With DFT (PBEsol), we obtain for substitutional Fe (Au site) at the 1/2⟨110⟩ dislocation of 60° character in cubic gold (Fm-3m, no. 225) (b = 1/2⟨110⟩, line direction ⟨110⟩, slip plane (111), defect spacing of 8.7 Å along the line) a Fe nearest-neighbour distance at the dislocation core of 2.68 Å, a net charge of Fe at the dislocation core from Löwdin population analysis of 0.41 e, a m_Hirshfeld(Fe) at the dislocation core of 3.02 Bohr magnetons, a distance r from the core center, most stable site of 5.8 Å and a percentage excess in Voronoi volume at its preferred site in the pristine core of -1.2 %.